uncovered (110) face of tantalum, surface Ta atom (bonded to 10 Ta, and to N of the adsorbate; level with the adsorbate-free surface's top heavy atom; one of 2 alike) beside adsorbed atomic N, coverage 0.81 per nm² by PBEsol ΔSCF on r2SCAN+rVV10 geometries -> binding energy of the Ta 4f7/2 photoemission line (zero at the Fermi level, calibrated using one measured line) 22.26 eV, ΔBE(Ta 4f7/2) vs. the substrate peak 0.69 eV
distorted, bare (100) slab of cubic TaN, surface Ta atom (bonded to 5 N, and to Cl of the adsorbate; 0.6 Å below the adsorbate-free surface's top heavy atom; one of 3 alike) beside intact adsorbed SiCl4, coverage 0.65 per nm² by r2SCAN ΔSCF on r2SCAN+rVV10 geometries (remark: its lab check passed, but had no case like this; the thin slab distorts; the surface is metastable, as it has a lower form; partly dissociated, with a bond stretched by over 18%; the slab is probably too thin, so it may be 0.4 eV off; its calibration, in a metal, may not carry over; at best metastable, as a reacted form is lower) -> binding energy of the Ta 4f7/2 photoemission line (zero at the Fermi level, calibrated using one measured line) 23.90 eV